First-principles data

Sr3Al2Hf3O12 (strontium aluminum hafnium oxide) (#146), neutral V_{Al} (site 1 of 2), 40-atom supercell
functional: r²SCAN
mean outward shift of the defect site's first shell of neighbours: 0.260 Å
largest shift of a host atom: 0.626 Å

CaGe2O5 (#55), Na_{Ca}, 1/4 substitution
functional: GGA-PBEsol
net spin moment of the cell: 1 μB
largest spin moment on one atom: 0.150 μB

La-Ag-Zn compound LaAg2Zn (#166), (11-20) slab, 9.1 Å thick film
functional: GGA-PBEsol
surface energy: 1.02 J/m2

ruthenium triiodide (#148), sheet, thickness of 2 layers
functional: r²SCAN+rVV10
work function: 5.57 eV

BaGaTaO5 (barium gallium tantalum oxide) (#15), P_{O} (site 1 of 3), 1/20 substitution
functional: LDA
net spin moment of the cell: 1 μB
largest spin moment on one atom: 0.311 μB

tungsten(IV) telluride, sheet
functional: r²SCAN
ionization potential: 4.85 eV

Os2B3 (osmium boride) (#194)
functional: GGA-PBEsol
density of states within about 0.2 eV of the Fermi level: 0.158 states/eV per atom

Co4Ge2La3ScSi2 (#107)
functional: r²SCAN+rVV10
theoretical band gap: 0.00 eV

Zr3PdAu2Zn3 (P-62m), neutral H interstitial, 27-atom cell
functional: r²SCAN
density of states within about 0.4 eV of the Fermi level: 0.579 states/eV per atom

Cu3Nb2O8 (copper niobium oxide) (#2), vanadium-on-Nb substitution, 1/4 substitution
functional: HSE
remark: not the ground state
density of states within about 0.4 eV of the Fermi level: 0.000 states/eV per atom
net spin moment of the cell: 6 μB
largest spin moment on one atom: 0.755 μB

Au-Ag-Sn compound Au7Ag3Sn2 (#10)
functional: r²SCAN
lattice constant a: 4.006 Å
lattice constant b: 4.094 Å
lattice constant c: 14.65 Å

ZrPdIn5 (P4/mmm), neutral Zr-on-Pd antisite, 28-atom cell, from the pure elements
functional: LDA
remark: doubtful: it includes the strain energy of another functional's geometry
formation energy: 1.16 eV

zincblende Si0.5Ge0.5 (#216), Nb_{Si}, 1/27 substitution
functional: CAM-B3LYP
remark: doubtful
theoretical widest gap near the Fermi level: 3.642 eV
theoretical gap between filled and empty levels: 3.642 eV
experiment: Si0.5Ge0.5 (alloy, amorphous): optical gap = 1.43 eV (film, hydrogenated a-Si,Ge:H, about 50 at.% Ge, magnetron sputtered, Tauc plot)

bismuth sulphide (#167), (0001) slab, 9.3 Å thick film
functional: r²SCAN
surface energy: 0.34 J/m2

W-Au compound WAu (#221)
functional: MACE-MPA-0 (machine-learned potential)
volume: 16.9 Å³/atom

Sc-Zr-Zn compound ScZr2Zn6 (#191)
functional: PET-MAD-S 1.6 (machine-learned potential)
shear modulus (Hill average): 46.93 GPa
Young's modulus (Hill average): 119.5 GPa
elastic constant C11: 161.2 GPa
elastic constant C12: 55.12 GPa
elastic constant C13: 63.29 GPa
elastic constant C33: 113.7 GPa

Y2Ni4CuAs3 (yttrium nickel copper arsenide) (#115), neutral Ni_{As} (5-fold site), 30 atoms per supercell, pure elements as reference
functional: SevenNet-0 (machine-learned potential)
formation energy: 2.36 eV

CaHg, (110) film, about 10 Å thick
functional: PBEsol+D3
density of states within about 0.2 eV of the Fermi level: 0.746 states/eV per atom

HfSi2C3 (Imm2), Lu substituting for Hf, 1 in 9
functional: r²SCAN
substitution energy: 1.37 eV

ordered Cd0.8Hg0.2S0.8Se0.2 (#1), Sb_{S} (site 4 of 4), 1/16 substitution
functional: r²SCAN
substitution energy: 2.21 eV

beta-NaFeO2-type magnesium tin nitride, (100) slab, 14.8 Å thick film
functional: r²SCAN
electron affinity: 4.32 eV

Ba-Mg compound Ba3Mg2 (#123), (101) slab, 12.6 Å thick film
functional: HSE03
theoretical band gap: 0.00 eV

Pd-Ni compound Pd5Ni3 (#123), Co_{Ni} (site 2 of 2), 16.7% Co doping
functional: GGA-PBEsol
density of states within about 0.4 eV of the Fermi level: 1.415 states/eV per atom
spin polarisation near the Fermi level: -55.01 %
net spin moment of the cell: 9.268 μB
largest spin moment on one atom: 2.068 μB

Bi3OSe3 (#176), (0001) slab, 9.0 Å thick film
functional: GGA-PBEsol
density of states within about 0.2 eV of the Fermi level: 0.250 states/eV per atom

ordered In0.5Ga0.25Al0.25P (#38), S_{P} (next to 2 Ga and 2 In), 1/24 substitution
functional: LDA
remark: doubtful: it includes the strain energy of another functional's geometry
substitution energy: 0.08 eV

Pt-Cu compound Pt3Cu (#123), (110) slab, 5.8 Å thick film
functional: PET-OMAD-S (machine-learned potential)
surface energy: 2.11 J/m2

ScPt5P (scandium platinum phosphide) (#123), neutral V_{Sc}, 28 atoms per supercell, pure elements as reference
functional: optB88-vdW
remark: doubtful: it includes the strain energy of another functional's geometry
formation energy: 4.99 eV

TaPtCu4 (F-43m), Pd substituting for Cu, 1 in 16
functional: r²SCAN+rVV10
density of states within about 0.4 eV of the Fermi level: 0.439 states/eV per atom

ZrSiP2 (Pm), Sn substituting for Si, 14.3% Sn
functional: HISS
density of states within about 0.4 eV of the Fermi level: 0.045 states/eV per atom

Na4CdAs2 (sodium cadmium arsenide) (#166), Sn_{As}, 1/14 substitution
functional: GGA-PBEsol
substitution energy: 1.57 eV

Rb4Au2O (rubidium gold oxide) (#12), (010) slab, 10.8 Å thick film
functional: HSE
surface energy: 0.17 J/m2

ordered Si0.5Sn0.5 (#5), Sb_{Sn} (site 3 of 5), 1/15 substitution
functional: HSE
remark: doubtful: it includes the strain energy of another functional's geometry
substitution energy: 0.65 eV